Calculated properties

A surface Al atom (bonded to 4 O; 3.0 Å below the adsorbate-free surface's top heavy atom) beside reacted ZrCp(NMe2)3 (turned into C11H24N3Zr (with H from the slab, on O)) on amorphous Al2O3 surface with OH at an areal density of 7.2 nm⁻² (coverage = 0.45/nm2) was studied in HSE06 ΔSCF on r2SCAN+rVV10 geometries (remark: its lab check passed, but had no case like this; one small patch, and a learned potential made the glass; the surface is metastable, as it has a lower form; other products may be lower), where its binding energy offset of the aluminum 2p3/2 photoemission peak from the substrate's own peak equals 0.19 eV.